DFT results

baddeleyite-type HfO₂, Hᵢ–V_O center, 4-coordinate O site, mean O–Hf bond length 2.20 Å, spin-only moments 1 μB (charge 0) and 0 μB (charge -1), charge 0 in a higher-lying local minimum by HISS (remark: one charge is never the lowest (negative U); one vibration describes it poorly; such barriers missed their lab check, and real ones can be far lower) -> classical electron capture barrier at charge 0 from the configuration coordinate diagram 0.04 eV, activation barrier for capture of an electron at charge 0, Marcus model 0.03 eV